Calculated properties

PBEsol+D3(BJ) predicts that Na5InF8 (I-4, no. 82) has an electron effective mass of 0.62 electron masses.

r²SCAN predicts that RbCdCl2Br (P4/mmm, no. 123) (uniaxial [001] strain of +2%, laterally clamped) has an electron effective mass of 0.24 electron masses.